compound  theory  remark  thermochemical threshold Eth(0 K) [eV]
the gas-phase dissociative electron attachment e⁻ + Co(OAc)2 → Co(OAc)⁻ (rearranged) + OAc  ωB97M-V//ωB97X-D3(BJ)  not checked against measurements  3.80
AlH⁺ + I + 2e⁻ channel in electron ionization of gaseous AlHI  r2SCAN-D4//ωB97X-D3(BJ)  not checked against measurements  10.57
IrOBr₂⁺ + Br + 2e⁻ channel in electron ionization of gaseous IrOBr₃  PBE0-D3(BJ)//ωB97X-D3(BJ)  not checked against measurements  11.08
the gas-phase dissociative electron attachment e⁻ + RuF2(CO) → RuF(CO)⁻ + F  CCSD(T)//ωB97X-D3(BJ)  not checked against measurements  1.86
the gas-phase ion-pair formation e⁻ + IrF3Cl → IrF2Cl⁺ + F⁻ + e⁻  B2GP-PLYP-D3(BJ)//ωB97X-D3(BJ)  not checked against measurements; a ground state's spin is unsure  10.39
dissociative attachment (e + IrH → Ir + H⁻, gas phase)  B2GP-PLYP-D3(BJ)//ωB97X-D3(BJ)  not checked against measurements; includes a large, rough spin-orbit shift  2.44
electron-impact fragmentation of CoHF₂ gas into the cation CoHF⁺ and the atomic anion F⁻  CCSD(T)//ωB97X-D3(BJ)  not checked against measurements; spin-contaminated  10.85
electron-impact fragmentation of HfCl₂(NH₂)₂ gas into the cation HfCl(NH₂)₂⁺ and the atomic anion Cl⁻  B2GP-PLYP-D3(BJ)//ωB97X-D3(BJ)  not checked against measurements  8.32